DFT results

HSE06 gives a neutral Bi interstitial in Ba4BiSe2 in I41/amd (28-atom cell, from the pure elements) (remark: doubtful: it includes the strain energy of another functional's geometry) a defect formation enthalpy ΔH_f of -1.7 eV.